Computed values

According to PBEsol, wurtzite GaN with Zn on 16.7% of the cation sites and Sn on 16.7% of the cation sites (stress-free, one quasi-random Ga32Zn8Sn8N48 cell) (remark: the same calculation in r2SCAN+rVV10 missed its lab check; the gap is narrow, which makes responses unsure) has a basal-plane high-frequency permittivity ε_∞,11, 3 ∥ c of 7.32 and an electronic contribution-only relative permittivity ε_∞,33, 3 ∥ c of 7.51.
According to a collision-limit estimate on r²SCAN-D4//PBE0-D3(BJ), the gas-phase reaction TeF → Te + F (remark: not checked against measurements; spin-orbit coupling is treated only roughly) has a common logarithm of an upper bound on the high-pressure-limit rate constant in s⁻¹ at 200 °C of -23.1, a common logarithm of an upper bound on the high-pressure-limit rate constant in s⁻¹ at 300 °C of -16.4 and a common logarithm of an upper bound on the high-pressure-limit rate constant in s⁻¹ at 400 °C of -11.7.
At the scalar-relativistic ωB97M-V level, a neutral Ni atom interacting with a neutral In atom in vacuum (head-on impact, CM-frame energies, lowest electronic state obtained) (remark: not checked against measurements) shows a turning-point distance for a collision energy of 1000 eV of 0.616 angstrom and a turning-point distance for a collision energy of 3000 eV of 0.4452 angstrom.
According to rev-vdW-DF2, the atomic F adsorbate on the Si-terminated NiSi2 (111) facet (F coverage 2.0 atoms/nm², lowest-energy site) (remark: this method missed its lab check on pure metals) has an adsorption energy (F taken from gaseous HF minus ½ H2, negative if exothermic) of -1.53 eV.
At the PBEsol level, polar Pca2₁ ZrO2 containing Dy on 12.5% of cation sites together with compensating O-site vacancies on 3.12% of O sites (stress-free, Zr28Dy4O62 SQS supercell, one configuration) (remark: not checked against measurements; a more distorted form of the stress-free polar phase is lower) shows an a-axis lattice constant of 5.273 angstrom, a cell parameter b of 5.093 angstrom and a cell length c of 5.143 angstrom.
At the B3LYP-D4/C-PCM level, the fifth transition state in the aqueous cleavage of the Si-N bond of SiF3-NHSiH3 (a cluster model of silicon nitride) by NH2OH (by its O) (3 further explicit waters, etchant at 1 mol/L, associative path; at this point: H transfer) shows a Si–N(leaving group) distance of 1.968 angstrom and an imaginary frequency magnitude of 827 1/cm.
At the r²SCAN+rVV10 level, the reaction N-H* + Ti(NMe2)4 → N-Ti(NMe2)3* + HNMe2 (first ligand exchange) on β-Si3N4(0001) with 6.0 NH2 and 6.0 NH per nm² (1.50 nm² cell) (remark: not checked against measurements) shows a precursor-state adsorption energy before reaction (negative = bound) of -0.87 eV, an overall reaction energy, from separated reactants to separated products of -0.29 eV, an energy of reaction from isolated reactants to isolated products, at the best site identified of -0.36 eV and an energy of the adsorbed products relative to the separated reactants, before desorption of -0.13 eV.
At the scalar-relativistic Hartree-Fock level, a neutral F atom interacting with a neutral Os atom in vacuum (lowest electronic state found, relative to the separated-atom limit) (remark: not checked against measurements; lacks spin-orbit coupling, which matters here) shows an energy relative to the separated atoms at R = 0.8 Å of 171.2 eV, an energy relative to the separated atoms at R = 0.9 Å of 101.1 eV, an energy relative to the separated atoms at R = 1 Å of 60.99 eV, an energy relative to the separated atoms at R = 1.1 Å of 36.58 eV, an energy relative to the separated atoms at R = 1.2 Å of 21.28 eV and an energy relative to the separated atoms at R = 1.3 Å of 11.48 eV.
According to RPBE//r²SCAN+rVV10, the reaction BH2* → BH* + H* (decomposition of an adsorbed fragment; the group's H moves to a surface Ge atom that is three or more bonds from its site, and its B atom bonds to a surface Ge atom that is bonded to its site) at the two atoms of one dimer (Ge-BH2 and Ge-H) on otherwise clean Si(001)-2×1, with its top layer of Ge (2.36 nm² cell) (remark: r2SCAN+rVV10 missed its lab check on barriers; the surface rearranged as it relaxed) has an activation energy E_a of 1.73 eV and a reverse activation energy of 1.08 eV.
At the LAK ΔSCF on r²SCAN geometries level, an O atom (of a hydroxyl; neighbours Zn at 2.13 Å (which has 4 O), In at 2.19 Å (6 O), In at 2.20 Å (6 O); H at 1.010 Å; 1.01 Å from the defect) at interstitial H (charge +1; as a hydroxyl; nearest metals Zn at 2.4 Å, Zn at 2.6 Å, In at 2.6 Å, In at 2.8 Å and In at 3.0 Å) in amorphous InZnO_x (In/Zn = 1/1) (remark: a learned potential made the glass; without the cell's charged background, about 0.2 eV higher per unit of positive charge) shows an O 1s core-level binding energy shift relative to the O average in the defect-free film of 1.52 eV.
At the r2SCAN level, a Ge DB (Si3≡Ge•) near the relaxed-Si0.75Ge0.25(001)/SiO2 interface (distance from interface 2 into the Si0.75Ge0.25: 0.6 Å) (remark: one site in one model; one charge is only metastable; the same calculation in HSE06 failed its lab check on Si and SiC) shows a thermodynamic charge transition level ε(+1/0) referenced to the Si0.75Ge0.25 valence band maximum of -0.61 eV.
According to r²SCAN on HSE06 geometries, Co at an interstitial site in 4H-SiC (4H polytype, charge 0, spin 1/2, about Cs symmetry, nucleus: Si with 4 C at 1.86 to 1.98 Å and 1 Co at 2.24 Å, 2.24 Å from the atom with the most spin) (remark: this charge is never the stable one) has a ∫(ρ↑ − ρ↓) dV over the atom's Voronoi cell of -0.007 electrons.
At the RPBE//rev-vdW-DF2 level, the reaction cyclo[CH(SiI)CHCHCHCH]* → (Cp)* + SiI* on Ni/Si-terminated NiSi(111) (remark: not checked against measurements) shows an energy of reaction with all species adsorbed separately of -0.98 eV.
According to PBE0-D3(BJ), gaseous SeH(SiMe3) has a magnitude of the dipole moment of 1.89 D, a HOMO eigenvalue of -6.64 eV, a calculated frontier orbital energy gap of 6.22 eV, a vibrational zero-point energy of 312.6 kJ mol⁻¹, a S° at T = 298 K of 398 J/(mol K) and a harmonic vibrational frequency of the most intense IR band of 863 1/cm.
According to ωB97X-D3(BJ), gaseous AlCl3(SMe2)⁻ (doublet, in loosely held pieces, anion of: trichloro(dimethyl sulfide)aluminium) has an Al Hirshfeld charge of 0.32 e, a minimum Hirshfeld charge on a single Cl atom of -0.33 e, a maximum Hirshfeld partial charge among the Cl atoms of -0.31 e, an unpaired spin population on aluminum from Hirshfeld analysis of 0.00 and a per-atom Cl Hirshfeld spin population of 0.00.
According to r²SCAN+rVV10, the etch reaction CuCl2(s) + 2 CH3OH(g) → Cu(OCH3)2(g) + 2 HCl(g) of bulk CuCl2 in C2/m has an overall reaction energy per removed atom of 3.37 eV.
At the RPBE level, the Σ3 (111)[1-10] symmetric tilt grain boundary in CsCl-type IrAl (32-site bicrystal, 4.2 Å wide at its narrowest, GBs every 14 Å, 450 eV basis cutoff, strained along the GB normal at 0 K with lateral lattice constants fixed, ε = 0 at the pristine bicrystal length, positive = tensile) shows an axial stress at an applied strain of 0% of 0.1 GPa, an axial stress at an applied strain of 3% of 8.7 GPa, an axial stress at an applied strain of 6% of 14.9 GPa, an axial stress at an applied strain of 9% of 19.5 GPa, an axial stress at an applied strain of 12% of 22.7 GPa and an axial stress at an applied strain of 15% of 24.8 GPa.
At the RPBE level, Ru_3/RuAl(110) (clean surface) (best structure from the search, no reaction with the substrate) (remark: the same calculation in r2SCAN+rVV10 missed its lab check) shows an energy per atom to break the cluster up completely into isolated adatoms on the surface of 0.28 eV, an energy to remove one atom from the cluster as an isolated adatom of 0.40 eV, an excess energy per atom relative to the bulk metal of 1.14 eV and a per-atom atomisation energy of the adsorbed cluster into gas-phase atoms, leaving the clean slab of 4.84 eV.
At the ωB97M-V/SMD//B3LYP-D4 with 12 explicit outer waters level, the aqueous equilibrium [Zr(OH)2(H2O)6]²⁺ + C6H8O7 ⇌ [Zr(C6H6O7)(H2O)5]²⁺ + 3 H2O (ligand, in any protonation state: citrate) (remark: not checked against measurements, and ωB97M-V/SMD's mean absolute error on binding constants is 1.8 log units) shows a log K_eq at 25 °C of 6.0 and a standard molar Gibbs energy of reaction at 25 °C of -34.4 kJ mol⁻¹.
At the r²SCAN+rVV10 level, lone gallium atom on a free-standing one-layer 1H-WS2 membrane with one missing S atom in the top face (adsorbed from above) (remark: this method missed its lab check) shows a Δz from the sheet mid-plane (positive upward) of 2.65 angstrom.
According to r²SCAN ΔSCF, the metal atom (of those within 4 Å) whose 1s level changes most at an O vacancy (charge +2) in amorphous InZnO_x (In/Zn = 1/3) (remark: not checked against measurements; a learned potential made the glass; some sites include a lasting rearrangement of the glass) has a 1σ of the Zn 2p CLS (N = 15 sites with Zn as that atom) of 0.21 eV.
According to PBE0-D3(BJ)//ωB97X-D3(BJ), the gas-phase dissociative ionization e⁻ + TiCpBr → TiCp⁺ + Br + 2 e⁻ (remark: not checked against measurements) has a thermodynamic threshold (T = 0 K) of 10.34 eV.
According to ωB97M-V//ωB97X-D3(BJ), gaseous GeMe2(OAc) (name: (acetato)dimethylgermanium) (remark: not checked against measurements) has an AEA of 1.95 eV.
According to ωB97M-V//ωB97X-D3(BJ), the gas-phase dissociation WOCl4(SMe2)⁻ → WOCl3(SMe2)⁻ + Cl (remark: not checked against measurements; far from the other functionals) has a reaction energy for dissociation at 0 K of 3.84 eV.